Computed values

With LAK on r²SCAN geometries, we obtain for a Ga atom (neighbours O at 1.82, 1.84, 1.85 and 1.88 Å; nearest metal In at 3.05 Å; 4.75 Å from the defect) at an O vacancy (charge +1; the missing O was bonded to 2 In and 2 Ga; nearest metals Ga at 1.8 Å, In at 2.5 Å, Ga at 2.6 Å, In at 2.8 Å and Ga at 3.4 Å) in amorphous In-Ga oxide (In:Ga = 2:1) (remark: not checked against measurements; a learned potential made the glass; it may ionize in a larger cell; the isotropic part lacks core polarization; this form is never the stable one in HSE06) an isotropic average Tr(A)/3 of the ⁶⁹Ga hyperfine tensor of 111 MHz, a ⁶⁹Ga principal HFCC (smallest in magnitude) of 107 MHz, a principal ⁶⁹Ga hyperfine coupling constant of intermediate magnitude of 108 MHz and a largest-magnitude principal value of the ⁶⁹Ga hyperfine tensor of 118 MHz.
Calculations on a Ga atom (neighbours O at 1.84, 1.87 and 1.91 Å; nearest metal Ga at 3.04 Å; 1.8 Å from the defect) with the most spin in its sphere at an O vacancy (charge +1; the missing O was bonded to 1 In, 2 Ga and 1 Zn; nearest metals Ga at 1.8 Å, In at 1.9 Å, Ga at 2.5 Å, Zn at 2.6 Å and Ga at 3.8 Å) in non-crystalline In–Ga–Zn oxide with [In]:[Ga]:[Zn] = 1:2:1 with LAK on r²SCAN geometries (remark: not checked against measurements; a learned potential made the glass; the isotropic part lacks core polarization; this form is never the stable one in HSE06) yield an isotropic average Tr(A)/3 of the ⁶⁹Ga hyperfine tensor of 1559 MHz, a ⁶⁹Ga principal HFCC (smallest in magnitude) of 1497 MHz, a principal ⁶⁹Ga hyperfine coupling constant of intermediate magnitude of 1501 MHz and a largest-magnitude principal value of the ⁶⁹Ga hyperfine tensor of 1680 MHz.
Calculations on a Ga atom (neighbours O at 1.82, 1.86 and 1.95 Å; nearest metal Ga at 2.79 Å; 1.83 Å from the defect) with the most spin in its sphere at an O vacancy (charge +1; the missing O was bonded to 3 Ga; nearest metals Ga at 1.8 Å, Ga at 2.2 Å, Ga at 2.2 Å, Ga at 2.7 Å and Ga at 3.4 Å) in amorphous In-Ga oxide (In:Ga = 1:5) with LAK on r²SCAN geometries (remark: not checked against measurements; a learned potential made the glass; the isotropic part lacks core polarization; this form is never the stable one in HSE06) yield an isotropic average Tr(A)/3 of the ⁶⁹Ga hyperfine tensor of 3293 MHz, a ⁶⁹Ga principal HFCC (smallest in magnitude) of 3213 MHz, a principal ⁶⁹Ga hyperfine coupling constant of intermediate magnitude of 3216 MHz and a largest-magnitude principal value of the ⁶⁹Ga hyperfine tensor of 3450 MHz.
Calculations on a Ga atom (neighbours O at 1.78, 1.79 and 1.94 Å; nearest metal Ga at 2.70 Å; 1.83 Å from the defect) with the most spin in its sphere at an O vacancy holding one H (charge 0; as H on metal; the missing O was bonded to 3 Ga; nearest metals Ga at 1.1 Å, Ga at 1.8 Å, Ga at 3.0 Å, Ga at 3.5 Å and Ga at 3.7 Å) in amorphous Ga2O3 with HSE06 on r²SCAN geometries (remark: not checked against measurements; a learned potential made the glass; this method's Ga and In couplings were 30 to 70% too small in two measured radicals; the isotropic part lacks core polarization; this form is never the stable one in HSE06) yield an isotropic average Tr(A)/3 of the ⁶⁹Ga hyperfine tensor of 1015 MHz, a ⁶⁹Ga principal HFCC (smallest in magnitude) of 950 MHz, a principal ⁶⁹Ga hyperfine coupling constant of intermediate magnitude of 958 MHz and a largest-magnitude principal value of the ⁶⁹Ga hyperfine tensor of 1138 MHz.
Calculations on a Ga atom (neighbours O at 1.84, 1.87 and 1.96 Å; nearest metal Ga at 3.03 Å; 1.75 Å from the defect) with the most spin in its sphere at an O vacancy (charge +1; the missing O was bonded to 2 Ga and 1 Zn; nearest metals Ga at 1.8 Å, Zn at 2.1 Å, Ga at 2.7 Å, Zn at 3.1 Å and Zn at 3.6 Å) in low-density non-crystalline InGaZnO4 (mass density 5.24 g/cm³) with HSE06 on r²SCAN geometries (remark: not checked against measurements; a learned potential made the glass; this method's Ga and In couplings were 30 to 70% too small in two measured radicals; the isotropic part lacks core polarization; this form is never the stable one in HSE06) yield an isotropic average Tr(A)/3 of the ⁶⁹Ga hyperfine tensor of 2788 MHz, a ⁶⁹Ga principal HFCC (smallest in magnitude) of 2709 MHz, a principal ⁶⁹Ga hyperfine coupling constant of intermediate magnitude of 2710 MHz and a largest-magnitude principal value of the ⁶⁹Ga hyperfine tensor of 2946 MHz.
With HSE06 on r²SCAN geometries, we obtain for a Ga atom (neighbours O at 1.86, 1.88, 2.01 and 2.14 Å; H at 1.59 Å; nearest metal Ga at 2.86 Å; 1.59 Å from the defect) at an O vacancy holding one H (charge 0; as H on metal; the missing O was bonded to 2 Ga and 1 Zn; nearest metals Ga at 1.9 Å, Ga at 1.9 Å, Zn at 2.0 Å, Ga at 3.6 Å and Ga at 3.6 Å) in a-Ga-Zn-O (cation ratio Ga:Zn = 1:1) (remark: not checked against measurements; a learned potential made the glass; it may ionize in a larger cell; this method's Ga and In couplings were 30 to 70% too small in two measured radicals; the isotropic part lacks core polarization; this form is never the stable one in HSE06) an isotropic average Tr(A)/3 of the ⁶⁹Ga hyperfine tensor of 553 MHz, a ⁶⁹Ga principal HFCC (smallest in magnitude) of 537 MHz, a principal ⁶⁹Ga hyperfine coupling constant of intermediate magnitude of 538 MHz and a largest-magnitude principal value of the ⁶⁹Ga hyperfine tensor of 586 MHz.
With LAK on r²SCAN geometries, we obtain for a Ga atom (neighbours O at 1.83, 1.85, 1.85 and 1.88 Å; nearest metal Ga at 2.81 Å; 2.61 Å from the defect) at interstitial H (charge 0; as H on metal; nearest metals Zn at 1.8 Å, Ga at 2.4 Å, Ga at 2.6 Å, Ga at 3.1 Å and Ga at 3.3 Å) in non-crystalline In–Ga–Zn oxide with [In]:[Ga]:[Zn] = 1:3:2 (remark: a learned potential made the glass; the isotropic part lacks core polarization; this form is never the stable one in HSE06) an isotropic average Tr(A)/3 of the ⁶⁹Ga hyperfine tensor of -24.6 MHz, a ⁶⁹Ga principal HFCC (smallest in magnitude) of -23.6 MHz, a principal ⁶⁹Ga hyperfine coupling constant of intermediate magnitude of -24.5 MHz and a largest-magnitude principal value of the ⁶⁹Ga hyperfine tensor of -25.6 MHz.
Calculations on a Ga atom (neighbours O at 1.85, 1.86, 1.87 and 1.87 Å; nearest metal Ga at 3.03 Å; 3.97 Å from the defect) at an O vacancy (charge +1; the missing O was bonded to 4 Ga; nearest metals Ga at 1.9 Å, Ga at 2.3 Å, Ga at 2.3 Å, Ga at 2.4 Å and Ga at 3.2 Å) in a-In-Ga-O (cation ratio In:Ga = 1:2) with HSE06 on r²SCAN geometries (remark: not checked against measurements; a learned potential made the glass; this method's Ga and In couplings were 30 to 70% too small in two measured radicals; the isotropic part lacks core polarization; this form is never the stable one in HSE06) yield an isotropic average Tr(A)/3 of the ⁶⁹Ga hyperfine tensor of 36.2 MHz, a ⁶⁹Ga principal HFCC (smallest in magnitude) of 33.9 MHz, a principal ⁶⁹Ga hyperfine coupling constant of intermediate magnitude of 34.4 MHz and a largest-magnitude principal value of the ⁶⁹Ga hyperfine tensor of 40.4 MHz.
Calculations on a Ga atom (neighbours O at 1.88, 1.91, 1.96 and 2.04 Å; H at 1.71 Å; nearest metal Ga at 2.89 Å; 1.71 Å from the defect) at an O vacancy holding one H (charge 0; as H on metal; the missing O was bonded to 3 Ga; nearest metals Ga at 1.7 Å, Ga at 1.9 Å, Ga at 2.1 Å, Ga at 3.4 Å and Ga at 3.5 Å) in a-Ga-Zn-O (cation ratio Ga:Zn = 5:1) with HSE06 on r²SCAN geometries (remark: not checked against measurements; a learned potential made the glass; it may ionize in a larger cell; this method's Ga and In couplings were 30 to 70% too small in two measured radicals; the isotropic part lacks core polarization; this form is never the stable one in HSE06) yield an isotropic average Tr(A)/3 of the ⁶⁹Ga hyperfine tensor of 738 MHz, a ⁶⁹Ga principal HFCC (smallest in magnitude) of 704 MHz, a principal ⁶⁹Ga hyperfine coupling constant of intermediate magnitude of 706 MHz and a largest-magnitude principal value of the ⁶⁹Ga hyperfine tensor of 804 MHz.
Calculations on a Ga atom (neighbours O at 1.80, 1.82 and 1.86 Å; nearest metal Zn at 2.97 Å; 1.78 Å from the defect) at an O vacancy (charge +1; the missing O was bonded to 2 Ga and 1 Zn; nearest metals Ga at 1.7 Å, Ga at 1.8 Å, Zn at 2.2 Å, Zn at 3.0 Å and Ga at 3.0 Å) in a-Ga-Zn-O (cation ratio Ga:Zn = 2:1) with r2SCAN (remark: not checked against measurements; a learned potential made the glass; this method's Ga and In couplings were 30 to 70% too small in two measured radicals; the isotropic part lacks core polarization; this form is never the stable one in HSE06) yield an isotropic average Tr(A)/3 of the ⁶⁹Ga hyperfine tensor of 414 MHz, a ⁶⁹Ga principal HFCC (smallest in magnitude) of 387 MHz, a principal ⁶⁹Ga hyperfine coupling constant of intermediate magnitude of 392 MHz and a largest-magnitude principal value of the ⁶⁹Ga hyperfine tensor of 464 MHz.
With LAK on r²SCAN geometries, we obtain for a Ga atom (neighbours O at 1.83, 1.90, 1.95 and 2.32 Å; nearest metal Zn at 2.48 Å; 1.93 Å from the defect) with the most spin in its sphere at an O vacancy (charge +1; the missing O was bonded to 1 In, 1 Ga and 2 Zn; nearest metals Ga at 1.9 Å, Zn at 2.2 Å, Zn at 2.2 Å, In at 2.4 Å and In at 3.5 Å) in non-crystalline In–Ga–Zn oxide with [In]:[Ga]:[Zn] = 3:2:1 (remark: not checked against measurements; a learned potential made the glass; it may ionize in a larger cell; the isotropic part lacks core polarization; this form is never the stable one in HSE06) an isotropic average Tr(A)/3 of the ⁶⁹Ga hyperfine tensor of 1256 MHz, a ⁶⁹Ga principal HFCC (smallest in magnitude) of 1191 MHz, a principal ⁶⁹Ga hyperfine coupling constant of intermediate magnitude of 1196 MHz and a largest-magnitude principal value of the ⁶⁹Ga hyperfine tensor of 1380 MHz.
With LAK on r²SCAN geometries, we obtain for a Ga atom (neighbours O at 1.83, 1.83, 1.86 and 1.89 Å; nearest metal Zn at 2.74 Å; 4.77 Å from the defect) at an O vacancy (charge +1; the missing O was bonded to 2 Ga and 1 Zn; nearest metals Ga at 1.7 Å, Zn at 2.6 Å, Zn at 3.1 Å, Ga at 3.2 Å and Zn at 3.5 Å) in non-crystalline In–Ga–Zn oxide with [In]:[Ga]:[Zn] = 1:3:6 (remark: not checked against measurements; a learned potential made the glass; the isotropic part lacks core polarization; this form is never the stable one in HSE06) an isotropic average Tr(A)/3 of the ⁶⁹Ga hyperfine tensor of 84.4 MHz, a ⁶⁹Ga principal HFCC (smallest in magnitude) of 81.1 MHz, a principal ⁶⁹Ga hyperfine coupling constant of intermediate magnitude of 81.6 MHz and a largest-magnitude principal value of the ⁶⁹Ga hyperfine tensor of 90.4 MHz.